Compound  Case  Theory  Remark  Result
N-covered Mo(211) at a coverage of 4.1 N atoms/nm², starting from the clean surface  0.97 nm² surface cell  r2SCAN+rVV10  a rebuilt layer, which a real surface needn't reach; r2SCAN+rVV10's magnetism here may be an artefact  mean Bader charge of added N bonded to 4 Mo -1.39 e; average N–Mo bond length of added N bonded to 4 Mo 2.066 Å
initially bare GaAs(110), after adsorbing 0.7 HCl per nm²  1.35 nm² cell  r2SCAN+rVV10  -  mean Bader charge of added Cl bonded to 1 Ga -0.63 e; average Cl–Ga bond length of added Cl bonded to 1 Ga 2.186 Å
4H-SiC(000-1), with one H on each top C atom, after adsorbing 24.4 O per nm²  0.98 nm² cell  r2SCAN+rVV10  a rebuilt layer, which a real surface needn't reach; on the hexagonally stacked one of this polytype's two terraces  average Bader charge of added O bonded to 2 Si, at least one of which lies more than 0.6 Å above it -1.68 e; average bond distance r(O–Si) for added O located more than 0.6 Å below the topmost of its 2 bonded Si 1.649 Å
initially clean NbN(100) with 2.6 nm⁻² of N replaced, each by 3 F  0.78 nm² surface cell  r2SCAN+rVV10  -  mean Bader charge of added F bonded to 1 Nb -0.63 e; average F–Nb bond length of added F bonded to 1 Nb 1.874 Å
initially bare Ta(110), after adsorbing 4.3 O per nm²  0.92 nm² cell  r2SCAN+rVV10  -  mean Bader charge of added O bonded to 3 Ta -1.28 e; average O–Ta bond length of added O bonded to 3 Ta 2.036 Å
SrO-terminated tetragonal SrTiO$_{3}$(001), initially bare, with 0.8 O per nm² each replaced by 2 F  1.21 nm² surface cell  r2SCAN+rVV10  -  mean Bader charge of added F bonded to 2 Sr -0.86 e; average F–Sr bond length of added F bonded to 2 Sr 2.375 Å
initially bare Si-Co-Si-trilayer-terminated CoSi$_{2}$(111) after adsorption of 16.4 O per nm²  1.10 nm² surface cell  r2SCAN+rVV10  a rebuilt layer, which a real surface needn't reach; the slab may be too thin  mean Bader charge of added O bonded to 2 Si -1.67 e; average O–Si bond length of added O bonded to 2 Si 1.621 Å
7.5 HF/nm² adsorbed on hydroxylated monoclinic ZrO$_{2}$(001) with an initial bridging-OH coverage of 7.5 nm⁻²  1.07 nm² surface cell  r2SCAN+rVV10  a rebuilt layer, which a real surface needn't reach  mean Bader charge of added H bonded to 1 O 0.63 e; average H–O bond length of added H bonded to 1 O 0.976 Å
originally bare (1-102) face of alpha-Al$_{2}$O$_{3}$ after uptake of 8.2 HF molecules per square nanometer  1.22 nm² surface cell  r2SCAN+rVV10  -  mean Bader charge of added F bonded to 1 Al -0.87 e; average F–Al bond length of added F bonded to 1 Al 1.680 Å
Ru(0001) with O preadsorbed in 25% of the hcp hollows (2×2) after an uptake of 15.9 × 10¹⁴ F atoms/cm²  1.01 nm² surface cell  r2SCAN+rVV10  a rebuilt layer, which a real surface needn't reach  mean Bader charge of added F bonded to 1 Ru -0.51 e; average F–Ru bond length of added F bonded to 1 Ru 1.852 Å
clean adatom/rest-atom reconstructed Si(111)-(2×2) after uptake of 7.8 HCl/nm²  1.53 nm² surface cell  r2SCAN+rVV10  a rebuilt layer, which a real surface needn't reach  mean Bader charge of added H bonded to 1 Si -0.65 e; average H–Si bond length of added H bonded to 1 Si 1.484 Å
restructured C54 TiSi$_{2}$(001) with 11.5 O nm⁻² adsorbed on the initially bare surface  1.57 nm² surface cell  r2SCAN+rVV10  a rebuilt layer, which a real surface needn't reach; r2SCAN+rVV10's magnetism here may be an artefact  mean Bader charge (added O bonded to 1 Si and 2 Ti, with at least one of those over 0.6 Å above it) -1.52 e; mean O-Ti bond length (added O bonded to 1 Si and 2 Ti, with at least one of those over 0.6 Å above it) 2.052 Å; mean O-Si bond length (added O bonded to 1 Si and 2 Ti, with at least one of those over 0.6 Å above it) 1.654 Å